Calculated properties

With ωB97X-D3(BJ), we obtain for gaseous Cr(CO)5(SMe2) (name: pentacarbonyl(dimethyl sulfide)chromium) a charge on the Cr atom from Hirshfeld population analysis (HPA) of 0.16 e, a minimum Hirshfeld charge on a single CO ligand of -0.11 e, a most positive carbonyl ligand charge (Hirshfeld) of -0.05 e and a summed Hirshfeld atomic charges of the dimethyl sulfide ligand of 0.23 e.